DFT results

TiN (space group Fm-3m), under a constant hydrostatic pressure of 4 GPa, in tension along [111], other stresses relaxed, stress and strain counted from the hydrostatic state by DFT-r2SCAN => Ti-N bond length (most elongated bond of this type) under a tensile strain of 0% 2.106 angstrom, Ti-N bond length (most elongated bond of this type) under a tensile strain of 1% 2.110 angstrom, Ti-N bond length (most elongated bond of this type) under a tensile strain of 2.5% 2.116 angstrom, Ti-N bond length (most elongated bond of this type) under a tensile strain of 5% 2.126 angstrom, Ti-N bond length (most elongated bond of this type) under a tensile strain of 7.5% 2.138 angstrom, Ti-N bond length (most elongated bond of this type) under a tensile strain of 10% 2.151 angstrom